Simulation summary

When the surface reaction CCHCHC(C)CHC_ads → CCHCHCCHC_ads + C_ads over Ir(111) is calculated with RPBE//rev-vdW-DF2 (remark: not checked against measurements), the reaction energy with each species adsorbed separately is 0.05 eV.
When the reaction MoO2Cl2 → MoO2Cl* + Cl* at a full inhibitor layer of bis(dimethylamino)dimethylsilane (bound by SiMe2(NMe2)2 → SiC6H17N2* + ½ H2; 2.0 per nm²) on clean Mo(110) (in-plane cell area 1.54 nm²) is calculated with optB88-vdW//r²SCAN+rVV10 (remark: not checked against measurements; the inhibitors move aside, over an unknown barrier), the reaction energy from the separated reactants to the adsorbed products is -4.53 eV.
We ran r²SCAN+rVV10//rev-vdW-DF2 on ring opening of adsorbed cyclo[CCCHCHCH] to CCHCHCHC* on Rh(211) (remark: not checked against measurements; the slab's lower magnetic state isn't used) and found that its reaction energy with each species adsorbed separately is -1.07 eV.
When the reaction butanal → butanal* (bound by its C and its O) on native oxide of molybdenum, modeled as amorphous MoO3 with 4.1 OH per nm² (in-plane cell area 1.46 nm²) is calculated with ωB97M-V//r²SCAN+rVV10 (remark: not checked against measurements; one patch of a glass that a learned potential made), the reaction energy from the separated reactants to the adsorbed products is -0.69 eV.